Pd2Al3 (P-3m1), brittle cleavage parallel to the (10-10) crystallographic plane, D5_13 structure, cut at an interplanar spacing of 1.22 Å, one fracture surface Al-terminated, the other terminated by both Pd and Al by r2SCAN -> rigid decohesion energy at an opening of 0.15 Å 0.091 J/m², rigid decohesion energy at an opening of 0.3 Å 0.305 J/m², rigid decohesion energy at an opening of 0.45 Å 0.583 J/m², rigid decohesion energy at an opening of 0.6 Å 0.887 J/m², rigid decohesion energy at an opening of 0.8 Å 1.288 J/m², rigid decohesion energy at an opening of 1.05 Å 1.742 J/m²
reaction Ni(CH2CHCH2)(Cp)* → Ni(CH2CHCH2)* + (Cp)* on Ni-terminated δ-Ni2Si(100) (axes b < a < c) precovered with 3.8 Cl per nm², A = 1.05 nm² by harmonic transition-state theory on optB88-vdW//rev-vdW-DF2 (remark: the same calculation in rev-vdW-DF2 missed its lab check on clean surfaces' barriers; the layer rearranges into a higher form than its reference, and a lower one may exist; close to its periodic image, so may depend on the cell's size; DFT didn't follow the whole path; may be too fast, as any rise to the separated fragments isn't counted) -> log10 of the forward rate coefficient in s⁻¹ at 200 °C 8.8, log10 of the forward rate coefficient in s⁻¹ at 300 °C 9.6, log10 of the forward rate coefficient in s⁻¹ at 400 °C 10.2, common logarithm of the reaction probability per surface collision from the gas phase at 300 °C, layer blocking not included 0.0
gaseous IrF(NH2), name: amidofluoroiridium by G0W0@ωB97X-D3(BJ)//ωB97X-D3(BJ) (remark: not checked against measurements; a ground state's spin is unsure) -> ionization energy of occupied level 7, counted from the highest, degenerate levels grouped 14.3 eV, ionization energy of occupied level 8, counted from the highest, degenerate levels grouped 15.0 eV, ionization energy of occupied level 9, counted from the highest, degenerate levels grouped 17.2 eV, ionization energy of occupied level 10, counted from the highest, degenerate levels grouped 18.1 eV, ionization energy of occupied level 11, counted from the highest, degenerate levels grouped 27.8 eV, ionization energy of occupied level 12, counted from the highest, degenerate levels grouped 35.4 eV
amorphous indium gallium zinc oxide with an atomic ratio of In:Ga:Zn = 4:1:1, 48 In atoms, defect-free quenched configuration #7 by r2SCAN with semicore states (remark: such values missed their lab check, which had only other elements; a learned potential made the glass) -> mean absolute C_Q(¹¹⁵In) (all sites) 199 MHz, site-averaged magnitude of the ¹¹⁵In NMR quadrupolar coupling C_Q (6 sites with 4 O in the first coordination shell) 224 MHz, site-averaged magnitude of the ¹¹⁵In NMR quadrupolar coupling C_Q (15 sites with 5 O in the first coordination shell) 204 MHz, site-averaged magnitude of the ¹¹⁵In NMR quadrupolar coupling C_Q (26 sites with 6 O in the first coordination shell) 190 MHz
niobium nitride (NbN) (P-6m2), iron at an interstitial site (Fe(i)) by PBEsol on r2SCAN geometries (remark: not checked against measurements) -> heat of solution of Fe from bulk iron 6.24 eV
amorphous In-Ga-O with In:Ga = 1:2, O atom (neighbours Ga at 1.80 Å (which has 4 O), Ga at 1.92 Å (4 O), In at 2.22 Å (6 O); 3.12 Å from the defect) at an O vacancy (charge 0; the missing O was bonded to 3 Ga; nearest metals Ga at 1.5 Å, Ga at 1.6 Å, Ga at 2.6 Å, In at 3.1 Å and Ga at 3.4 Å) by r2SCAN (remark: not checked against measurements; a learned potential made the glass; with the core hole its sign may differ) -> initial-state contribution to the O 1s binding energy shift from the average over O atoms in the defect-free film -0.08 eV, initial-state O 1s core-level shift (CLS) from the same atom's binding energy in the pristine structure -0.54 eV
C diffusion in bulk fcc Ir by RPBE (remark: the same calculation in r2SCAN missed its lab check) -> interstitial C migration barrier 1.49 eV
Ti5Si3 (P63/mcm), Rh on Si's site, rich limits set by the pure elements or spontaneous vacancies, ignoring other compounds by PBEsol on r2SCAN geometries (remark: not checked against measurements) -> dissolution energy of Rh from bulk Rh (Ti-rich) -0.87 eV, dissolution energy of Rh from bulk Rh (Si-rich) 1.37 eV
hafnium oxide (HfO2) (Pca2_1), yttrium–tantalum defect pair (Y(Hf)–Ta(Hf)), lowest formation energy configuration for each q by DD-r2SCAN (remark: not checked against measurements) -> relaxation volume for q = -1, E_F at the VBM 6.2 Å3, relaxation volume for q = -1, E_F at the CBM 4.4 Å3
rhombohedral bismuth selenide, tin replacing selenium (Sn(Se)), at the 6c position, 3 × Bi at ⟨d⟩ = 2.85 Å by r2SCAN+rVV10 with HSE06 band edges (remark: this method missed its lab check on levels) -> E_ZPL (hole capture, initial charge +3) 0.49 eV, reorganization energy for hole capture by the q = +3 defect 0.32 eV, avg. phonon energy (h⁺ capture at q = +3) 14 meV, lower bound to the Huang-Rhys S factor for hole capture at a centre in charge state +3 23.4, classical barrier for nonradiative hole capture in charge state +3 0.02 eV
anatase cell of 12 TiO2 units with 4 of its Ti sites occupied by P and 1 left vacant, most favorable arrangement found, P1 symmetry, no external stress, a ≤ b in the ideal anatase frame by LDA (remark: not checked against measurements; the anatase cell is partly reconstructed; includes local shifts around the defects) -> average polar shift of Ti in the a direction 0.005 Å, polar displacement parallel to b averaged over titanium sites 0.082 Å, mean Ti polar displacement ⟨u_c⟩ 0.022 Å, P_ionic from formal oxidation states 15.0 μC/cm2
amorphous indium gallium zinc oxide with an atomic ratio of In:Ga:Zn = 5:1:3, Zn atom (neighbours O at 1.95, 1.99, 2.01 and 2.01 Å; nearest metal In at 3.07 Å; 2.89 Å from the defect) at an O vacancy (charge +2; the missing O was bonded to 2 In and 1 Ga; nearest metals In at 1.4 Å, In at 2.5 Å, Zn at 2.9 Å, Ga at 3.0 Å and Zn at 3.3 Å) by HSE06 on r2SCAN geometries (remark: such values missed their lab check; a learned potential made the glass; includes a lasting rearrangement of the glass) -> ⁶⁷Zn NMR quadrupolar coupling parameter C_Q -13.7 MHz, EFG asymmetry parameter η 0.61
amorphous indium gallium zinc oxide with an atomic ratio of In:Ga:Zn = 3:1:1, O atom (bonded to 3 In; 2.87 Å from the defect) at an O vacancy holding two H (charge 0; as two H on metals; the missing O was bonded to 1 In and 2 Ga; nearest metals Ga at 2.0 Å, Ga at 2.2 Å, In at 2.7 Å, In at 3.4 Å and In at 3.6 Å) by r2SCAN (remark: not checked against measurements; a learned potential made the glass; with the core hole its sign may differ) -> initial-state contribution to the O 1s binding energy shift from the average over O atoms in the defect-free film -0.38 eV, initial-state O 1s core-level shift (CLS) from the same atom's binding energy in the pristine structure -0.18 eV
wet-etch step in which aqueous HF2⁻ and NH4⁺ together break the Si-O bond of the SiO2 model Si(OSiH3)(OH)F-OSiH3, associative reaction path, 1 M etchant as a preformed complex, 3 added explicit waters by ωB97M-V/C-PCM//B3LYP-D4 (remark: this method missed its lab check) -> ΔG(separated reactants → reactant complex) at 25 °C 30.4 kJ mol⁻¹, G(first intermediate, adduct) − G(separated reactants) at 25 °C 20.9 kJ mol⁻¹, Gibbs energy ΔG of the 2nd intermediate (addition complex) relative to the infinitely separated reactants at 25 °C 30.4 kJ mol⁻¹, ΔG‡ for Si-O bond cleavage via TS3 measured from the separated reactants at 25 °C 42.5 kJ mol⁻¹, product-complex free energy at 25 °C, referenced to the free reactants 8.2 kJ mol⁻¹
reaction MoCp(CO)2(NO)* → MoCp(CO)2* + NO* on Mo(110) precovered with 6.8 O per nm², A = 1.75 nm² by harmonic transition-state theory on r2SCAN+rVV10//rev-vdW-DF2 (remark: the same calculation in rev-vdW-DF2 missed its lab check on clean surfaces' barriers; only an estimate, as no saddle converged; may be too fast, as any rise to the separated fragments isn't counted) -> common logarithm of the reaction probability per surface collision from the gas phase at 300 °C, layer blocking not included 0.0
SiI3N(CH3)2 adsorbed on Si-terminated HfSi(210) (axes b < c < a) by rev-vdW-DF2 (remark: an adsorbate has partly split; some starts fell apart, so it may be short-lived) -> d_min(Si_ads-Si_surf) 2.50 Å, minimum adsorbate–surface I–Hf distance 2.92 Å, longest C-N bond length in the adsorbate 1.46 Å, nitrogen–silicon bond length in the adsorbate 1.73 Å, longest Si-I bond length in the adsorbate 3.07 Å
amorphous indium gallium zinc oxide with an atomic ratio of In:Ga:Zn = 1:3:2, O atom (bonded to 1 In and 4 Zn; to 1 In and 3 Zn without the defect; 2.82 Å from the defect) at an O vacancy (charge 0; the missing O was bonded to 1 Ga and 3 Zn; nearest metals Zn at 1.2 Å, Ga at 1.4 Å, Zn at 3.0 Å, Zn at 3.2 Å and Ga at 3.2 Å) by r2SCAN (remark: not checked against measurements; a learned potential made the glass; includes a lasting rearrangement of the glass; with the core hole its sign may differ) -> initial-state contribution to the O 1s binding energy shift from the average over O atoms in the defect-free film 0.08 eV, initial-state O 1s core-level shift (CLS) from the same atom's binding energy in the pristine structure 0.21 eV
Al(acac)I adsorbed on Al/Cu-terminated θ-CuAl2(101), acac: acetylacetonate by optB88-vdW//rev-vdW-DF2 (remark: the same calculation in rev-vdW-DF2 missed its lab check) -> formation energy relative to Al(s), CH4(g), H2O(g), HI(g) and H2(g) 0.67 eV
single palladium adatom at a close-packed step of Ag(100) by transition-state theory on RPBE with r2SCAN+rVV10's prefactor (remark: the same calculation in r2SCAN+rVV10 missed its lab check on barriers) -> per-path rate constant for hopping along the foot of the step at 25 °C 1.5e+06 s⁻¹, per-path rate constant for hopping along the foot of the step at 100 °C 2.7e+07 s⁻¹, per-path rate constant for hopping along the foot of the step at 250 °C 7.7e+08 s⁻¹, per-path rate constant for hopping along the foot of the step at 400 °C 4.9e+09 s⁻¹
Si–O bond cleavage in SiF3-OZr(OH)3 (zirconium silicate cluster model) by H3PO4 in aqueous solution, associative pathway, 3 additional explicit waters, etchant concentration 1 mol/L by ωB97M-V/SMD//B3LYP-D4 (remark: this method missed its lab check; rough, as its top isn't a saddle; the metal has fewer neighbors than in many solids, so may react far more easily than its film; the metal may hold too few waters; forms with a further bridge, which can be much lower, were left out) -> ΔG‡(25 °C, largest rise from reactants or any earlier minimum) 55.8 kJ mol⁻¹, log10 of the per-bond transition state theory rate in s⁻¹ at 25 °C in 1 M etchant 3.0
PH3 on GaN(0001) with 75% of the top-layer Ga atoms bonded to H, molecular adsorption, coverage 0.95 nm⁻² by rev-vdW-DF2//r2SCAN+rVV10 (remark: not checked against measurements; the slab has an unscreened polarization field) -> adsorption energy (negative if bound) -1.15 eV
IGZO (InGaZnO4) (P2/m), nitrogen–lithium defect pair (N(O)–Li(Zn)), cation-ordered model, O sublattice site surrounded by 2 Ga + 2 Zn at 2.03 Å on average, spin moment 0 μB at charge 0 and 1 μB at charge -1, higher-energy local minimum at charge 0 by DD-r2SCAN + one-dimensional multiphonon theory with HSE06 coupling (remark: one charge is never the lowest (negative U); a lower electronic state was found; other routes probably dominate; near or past the s-wave limit, so it only shows fast capture; such values missed their lab check badly, and real capture can be far faster) -> direct MPE hole capture cross section at 300 K (initial charge -1) 7e-14 cm²
silicon carbide (SiC) (F-43m), relaxed [100] tensile loading at a fixed hydrostatic pressure of −2 GPa, stress and strain measured from equilibrium at that pressure by r2SCAN (remark: not checked against measurements) -> ideal tensile strength (ITS, first local maximum in true stress) 94.8 GPa, nominal tensile strain at the stress maximum 35 %
gas-phase dissociative ionization e⁻ + Cu(OH)(iPr-amd) → Cu(OH)⁺ + iPr-amd + 2 e⁻, iPr-amd: N,N'-diisopropylacetamidinato by B2GP-PLYP-D3(BJ)//ωB97X-D3(BJ) (remark: not checked against measurements) -> thermodynamic threshold energy at 0 K 11.80 eV
corundum (alumina), vacancy–nitrogen defect pair (V(O)–N(O)), M_tot = 0 μ_B at q = +3, M_tot = 1 μ_B at q = +2, metastable state at q = +3 by HISS (remark: this method missed its lab check) -> (+2/+3) triple donor level above the valence band 1.33 eV, (+2/+3) triple donor level below the conduction band 8.12 eV
transition state on the gas-phase abstraction pathway from In(CH3)3 + O to In(CH2)(CH3)2 + OH, along the triplet reaction coordinate by ωB97X-D3(BJ) -> fragment spin population of reactant 1 1.36
GeSe in the amorphous state, reaction Ge-Se + HF → Ge-F + H-Se of one molecule with one Ge-Se bond, for one 2.4 Å Ge–Se bond selected for low product energy, attacked Ge coordinated by 4 Se, leaving Se by 2 Ge, Ge–Se–Ge angle 94° by r2SCAN+rVV10 (remark: barely checked against measurements; a learned potential made the glass; other bonds change too; probably about 0.2 eV too low, to judge by coupled cluster on molecules) -> TS energy (relative to the isolated molecule and bare glass) 0.61 eV, barrier to reaction from the molecule's energetically most favourable state beside the bond 0.81 eV
bare MgO(100), ordered monolayer of the carboxylic acid C7H6O2 (R-COOH → RCOO* + H*, R = phenyl, H* on a surface anion), 3.25 molecules per nm², 2 per cell by rev-vdW-DF2 (remark: this kind of calculation missed its lab check; such changes were mostly too negative) -> ΔWF upon coating (vacuum-level offset, band bending not included) 0.45 eV
bare Ni(111), ordered monolayer of the alcohol C10H5F17O (R-OH → RO* + ½ H2, R = 1H,1H,2H,2H-perfluorodecyl) by rev-vdW-DF2 (remark: not checked against measurements; a small difference, which magnifies errors) -> differential reaction energy per molecule from 2.40 to 2.75 molecules/nm² (negative = favorable) -0.8 eV, differential reaction energy per molecule from 2.75 to 3.21 molecules/nm² (negative = favorable) -1.2 eV
vacuum-separated ZrO2 (100) slab containing 6 cation planes and constructed from the non-centrosymmetric orthorhombic structure (space group Pca2_1), polar axis [001], bare (1×2) slab, 2 Nd on Zr sites and 1 oxygen vacancy per 51 Å², dopants in the 2nd cation layer by PBEsol on r2SCAN+rVV10 geometries (remark: not checked against measurements) -> Nd solution energy with hexagonal Nd2O3 as source and monoclinic ZrO2 as sink 0.526 eV per Nd, doping-induced change in the vacuum level difference (dopant-side surface minus opposite surface) -0.62 eV
TiAlN2 (I41/amd), Ga on Al's site, an ordered alloy by PBEsol on r2SCAN geometries (remark: not checked against measurements) -> Ga impurity formation energy, referenced to bulk Ga and bulk Al 2.68 eV
gas-phase ligand exchange Ta((CH3)3CN)(N(CH3)2)3 + Al(CH3)3 → Ta((CH3)3CN)(N(CH3)2)2(CH3) + Al(N(CH3)2)(CH3)2 by ωB97M-V//ωB97X-D3(BJ) -> Eckart κ(T) for the highest transition state at T = 100 °C 1, Eckart κ(T) for the highest transition state at T = 200 °C 1, Eckart κ(T) for the highest transition state at T = 300 °C 1, Eckart κ(T) for the highest transition state at T = 400 °C 1